DFT results

Q: What does HSE06 on r2SCAN geometries give for (310) cleavage of Si (Fd-3m) (stepped cleavage, 10.18 × 10.18 Å surface cell, γ = 115°) (remark: not checked against measurements)?
A: The relaxed work of separation W_sep for the lowest-energy structure found with r2SCAN (both surfaces combined) is 3.31 J m⁻².

Task: estimate the r²SCAN result for a Zn atom (bonded to 4 O; 2.79 Å from the defect) at an O vacancy with one H 2.7 Å away (charge -1; as H on metal; the missing O was bonded to 2 In and 2 Zn; the metals nearest to the vacant site are In at 1.7 Å, Zn at 1.9 Å, In at 2.0 Å, Zn at 2.7 Å and Ga at 3.6 Å) in In-Ga-Zn oxide (amorphous, 5:1:6 metal atomic ratio) (remark: such values missed their lab check; a learned potential made the glass; it may ionize in a larger cell; metals trap two of the electrons, and in HSE06 such forms are almost never as stable as charge +1).
Answer: QCC C_Q for Zn-67 -25.3 MHz and quadrupolar asymmetry 0.56

Q: What does optB88-vdW//rev-vdW-DF2 give for SiHCl3 adsorbed on a silicon-terminated Mo3Si(110) slab precovered with 8.9 chlorine atoms per nm² (1.35 nm² of surface per periodic cell) (remark: the same calculation in rev-vdW-DF2 missed its lab check on clean surfaces; it binds differently on the clean surface)?
A: The adsorption energy penalty vs. the clean surface (positive = weaker binding) is 0.18 eV.

Task: estimate the optB88-vdW on rev-vdW-DF2 geometries result for an ordered monolayer of the phosphonic acid C11H25O4P (R-PO(OH)2 → RPO3H* + ½ H2, R = 11-hydroxyundecyl) on bare (110)-oriented NiAl surface (coverage 3.46 molecules nm⁻², 2 per surface cell) (remark: not checked against measurements; noisy by about 0.05 eV).
Answer: Φ_bare 4.90 eV

Q: What does harmonic transition-state theory on r2SCAN+rVV10//rev-vdW-DF2 give for the reaction Ru(PhEt)(chd)* → Ru(PhEt)* + chd* on Ru(10-15) precovered with 5.9 O per nm² (1.69 nm² cell, PhEt: ethylbenzene, chd: 1,3-cyclohexadiene) (remark: the same calculation in rev-vdW-DF2 missed its lab check on clean surfaces' barriers; the barrier may be far too high, as the path may not begin at the reactant's lowest pose; the layer rearranges into a higher form than its reference, and a lower one may exist; the search may have missed a lower arrangement of the layer; only an estimate, as no saddle converged; may be too fast, as any rise to the separated fragments isn't counted)?
A: The log10 γ (reaction probability per gas-phase collision with the surface, no blocking by the layer, 300 °C) is 0.0.

Q: What does transition-state theory on rev-vdW-DF2//r2SCAN+rVV10 give for the reaction GeH3SiH3(g) → GeH2SiH3* + H* (dissociative adsorption) at the two atoms of one dimer (bare Ge and bare Ge) on H/Ge(001)-(2×1), H-covered everywhere but the reaction site (cell cross-section 2.56 nm² parallel to the surface) (remark: r2SCAN+rVV10 missed its lab check on barriers)?
A: The decadic logarithm of the rate per available site in 1/s, from the gas phase over the barrier, at 1 Torr and 300 °C is 0.1, the decadic logarithm of the rate per available site in 1/s, from the gas phase over the barrier, at 1 Torr and 400 °C is 0.3, the decadic logarithm of the rate per available site in 1/s, from the gas phase over the barrier, at 1 Torr and 500 °C is 0.4, the lg(k/s⁻¹), adsorbed state → TS, at 300 °C is 7.4, the lg(k/s⁻¹), adsorbed state → TS, at 400 °C is 8.1 and the lg(k/s⁻¹), adsorbed state → TS, at 500 °C is 8.7.

Task: estimate the HISS result for interstitial O near the interface of amorphous HfO2 on monolayer WS2 (0.1 Å into the monolayer WS2 from interface 1, bonded to 1 S at charge 0, bonded to 1 H + 1 Hf at charge -2) (remark: one site in one model; the defect moves or rebonds away from this site; the same calculation in HSE06 missed its lab check).
Answer: (0/-2) charge transition level above the VBM of monolayer WS2 1.20 eV

Task: estimate the rev-vdW-DF2//r2SCAN+rVV10 result for the ligand transfer Cl* + HCOOH → HCOO* + HCl, which hands HCOO to a top Ga atom (originally bonded to 3 N and 2 Cl) on GaN(0001) with Cl at three quarters of a monolayer relative to the top Ga layer (simulation cell with a 1.05 nm² cross-section parallel to the surface) (remark: r2SCAN+rVV10 missed its lab check on barriers; a higher saddle may lie on the way; other bonds change too; the polar slab has an unscreened field).
Answer: energy barrier of the back reaction from the adsorbed products 0.07 eV